Computed values

compound & system & functional & remark & result \\
\hline
amorphous oxide of Ga and Zn in the atomic ratio 2:1 & Ga atom (neighbours O at 1.82, 1.85, 1.90 and 1.91 Å; nearest metal Ga at 3.02 Å; 2.16 Å from the defect) at an O vacancy (charge +2; the missing O was bonded to 2 Ga and 2 Zn; nearest metals Ga at 2.2 Å, Zn at 2.4 Å, Ga at 2.4 Å, Zn at 2.7 Å and Zn at 2.8 Å) & HSE06 on r2SCAN geometries & such values missed their lab check; a learned potential made the glass & ⁷¹Ga QCC (C_Q) 29.2 MHz; asymmetry ηQ of the quadrupole coupling tensor 0.45 \\
amorphous In-Ga-Zn oxide (In:Ga:Zn = 1:3:2) & Ga atom (bonded to 4 O at 1.83 to 1.85 Å) (the higher in coupling of 2 such), defect-free, quenched sample 8 & r2SCAN with semicore states & such values missed their lab check; a learned potential made the glass & ⁷¹Ga QCC (C_Q) 23.2 MHz \\
amorphous oxide of Ga and Zn in the atomic ratio 5:1 & Ga atom (bonded to 4 O and 1 H; to 4 O without the defect; 2.05 Å from the defect) at interstitial H (charge -1; as H on metal; nearest metals Ga at 1.6 Å, Ga at 2.1 Å, Ga at 2.5 Å, Ga at 3.0 Å and Ga at 3.7 Å) & DFT (r2SCAN) & such values missed their lab check; a learned potential made the glass; usually not the lowest form at this charge; includes a lasting rearrangement of the glass; the sign means little, as η is near 1 & ⁷¹Ga QCC (C_Q) 13.5 MHz; asymmetry ηQ of the quadrupole coupling tensor 0.99 \\
a-In–Ga–Zn–O with cation ratio In:Ga:Zn = 1:4:1 & Ga atom (bonded to 5 O; 3.39 Å from the defect) at an O vacancy holding one H (charge +1; as H on metal; the missing O was bonded to 1 In and 2 Ga; nearest metals Ga at 2.1 Å, In at 2.5 Å, Ga at 2.6 Å, Ga at 3.2 Å and Ga at 3.4 Å) & LAK on r2SCAN geometries & such values missed their lab check; a learned potential made the glass & ⁷¹Ga QCC (C_Q) 2.9 MHz \\
amorphous In-Ga oxide (In:Ga = 1:1) & Ga atom (bonded to 4 O; 3.76 Å from the defect) at interstitial H (charge -1; as a hydroxyl; nearest metals Ga at 2.3 Å, In at 2.6 Å, In at 2.7 Å, Ga at 2.7 Å and Ga at 2.7 Å) & LAK on r2SCAN geometries & such values missed their lab check; a learned potential made the glass; metals trap two of the electrons, and in HSE06 such forms are almost never as stable as charge +1; includes a lasting rearrangement of the glass; the sign means little, as η is near 1 & ⁷¹Ga QCC (C_Q) 10.7 MHz \\
a-In–Ga–Zn–O with cation ratio In:Ga:Zn = 3:2:1 & Ga atom (bonded to 4 O; 3.32 Å from the defect) at an O vacancy holding one H (charge -1; as H on metal; the missing O was bonded to 2 In, 1 Ga and 1 Zn; nearest metals Zn at 1.8 Å, Ga at 2.0 Å, In at 2.2 Å, In at 2.6 Å and In at 3.3 Å) & LAK on r2SCAN geometries & such values missed their lab check; a learned potential made the glass; it may ionize in a larger cell; metals trap two of the electrons, and in HSE06 such forms are almost never as stable as charge +1; includes a lasting rearrangement of the glass; the sign means little, as η is near 1 & ⁷¹Ga QCC (C_Q) -15.6 MHz \\
amorphous InGaZnO4 & Ga atom (neighbours O at 1.89, 1.91, 1.94 and 1.99 Å; H at 1.67 Å; nearest metal Ga at 2.88 Å; 1.67 Å from the defect) at interstitial H (charge -1; as H on metal; nearest metals Ga at 1.7 Å, Zn at 1.7 Å, Zn at 2.7 Å, Ga at 3.3 Å and Ga at 3.3 Å) & HSE06 on r2SCAN geometries & such values missed their lab check; a learned potential made the glass; usually not the lowest form at this charge; includes a lasting rearrangement of the glass & ⁷¹Ga QCC (C_Q) 18.1 MHz; asymmetry ηQ of the quadrupole coupling tensor 0.35 \\
a-Ga2O3 & Ga atom (bonded to 4 O; 3.07 Å from the defect) at an O vacancy (charge +2; the missing O was bonded to 3 Ga; nearest metals Ga at 2.3 Å, Ga at 2.3 Å, Ga at 2.5 Å, Ga at 3.1 Å and Ga at 3.1 Å) & HSE06 on r2SCAN geometries & such values missed their lab check; a learned potential made the glass & ⁷¹Ga QCC (C_Q) -28.5 MHz \\
amorphous oxide of In and Ga in the atomic ratio 1:5 & Ga atom (with a share of the trapped electrons; neighbours O at 1.82, 1.92 and 2.02 Å; nearest metal Ga at 2.56 Å; 1.54 Å from the defect) at an O vacancy (charge 0; the missing O was bonded to 3 Ga; nearest metals Ga at 1.5 Å, Ga at 1.8 Å, Ga at 2.4 Å, Ga at 2.9 Å and In at 3.6 Å) & HSE06 on r2SCAN geometries & such values missed their lab check; a learned potential made the glass & ⁷¹Ga QCC (C_Q) -22.9 MHz; asymmetry ηQ of the quadrupole coupling tensor 0.75 \\
amorphous oxide of In and Ga in the atomic ratio 1:2 & Ga atom (bonded to 4 O; to 5 O without the defect; 2.27 Å from the defect) at an O vacancy holding one H (charge +1; as H on metal; the missing O was bonded to 3 Ga; nearest metals Ga at 1.9 Å, Ga at 2.3 Å, Ga at 2.7 Å, Ga at 2.9 Å and Ga at 2.9 Å) & LAK on r2SCAN geometries & such values missed their lab check; a learned potential made the glass & ⁷¹Ga QCC (C_Q) 24.6 MHz \\
amorphous Ga-Zn oxide (Ga:Zn = 1:1) & Ga atom (bonded to 4 O; 3.07 Å from the defect) at interstitial H (charge -1; as a hydroxyl; nearest metals Zn at 2.2 Å, Zn at 2.4 Å, Ga at 2.5 Å, Ga at 3.0 Å and Ga at 3.0 Å) & HSE06 on r2SCAN geometries & such values missed their lab check; a learned potential made the glass; metals trap two of the electrons; includes a lasting rearrangement of the glass & ⁷¹Ga QCC (C_Q) -5.3 MHz \\
amorphous In-Ga-Zn oxide (In:Ga:Zn = 2:1:3) & Ga atom (bonded to 5 O; 2.67 Å from the defect) at interstitial H (charge -1; as a hydroxyl; nearest metals Zn at 2.5 Å, Ga at 2.7 Å, Zn at 2.7 Å, In at 2.9 Å and In at 2.9 Å) & LAK on r2SCAN geometries & such values missed their lab check; a learned potential made the glass; it may ionize in a larger cell; metals trap two of the electrons, and in HSE06 such forms are almost never as stable as charge +1; includes a lasting rearrangement of the glass; the sign means little, as η is near 1 & ⁷¹Ga QCC (C_Q) -12.0 MHz \\
amorphous oxide of In and Ga in the atomic ratio 3:1 & Ga atom (bonded to 5 O at 1.86 to 2.00 Å), non-defective cell, melt-quench realization 7 & LAK on r2SCAN geometries & such values missed their lab check; a learned potential made the glass & ⁷¹Ga QCC (C_Q) 19.6 MHz \\
a-In–Ga–Zn–O with cation ratio In:Ga:Zn = 2:3:1 & Ga atom (bonded to 4 O; 3.80 Å from the defect) at an O vacancy (charge 0; the missing O was bonded to 2 In and 2 Ga; nearest metals In at 1.9 Å, Ga at 1.9 Å, Ga at 2.4 Å, In at 2.4 Å and In at 3.6 Å) & LAK on r2SCAN geometries & such values missed their lab check; a learned potential made the glass & ⁷¹Ga QCC (C_Q) -30.2 MHz \\
a-In–Ga–Zn–O with cation ratio In:Ga:Zn = 2:1:2 & Ga atom (bonded to 4 O; 3.20 Å from the defect) at an O vacancy holding one H (charge +1; as H on metal; the missing O was bonded to 2 In and 1 Ga; nearest metals In at 2.0 Å, Ga at 2.0 Å, In at 2.1 Å, Ga at 3.2 Å and Zn at 3.6 Å) & LAK on r2SCAN geometries & such values missed their lab check; a learned potential made the glass; includes a lasting rearrangement of the glass & ⁷¹Ga QCC (C_Q) 31.0 MHz \\
amorphous Ga-Zn oxide (Ga:Zn = 1:2) & Ga atom (bonded to 4 O; 3.09 Å from the defect) at an O vacancy with one H 4.0 Å away (charge -1; as H on metal; the missing O was bonded to 1 Ga and 2 Zn; the metals nearest to the vacant site are Zn at 1.4 Å, Zn at 1.7 Å, Ga at 2.1 Å, Ga at 3.1 Å and Zn at 3.2 Å) & HSE06 on r2SCAN geometries & such values missed their lab check; a learned potential made the glass; metals trap two of the electrons, and in HSE06 such forms are almost never as stable as charge +1 & ⁷¹Ga QCC (C_Q) -4.9 MHz \\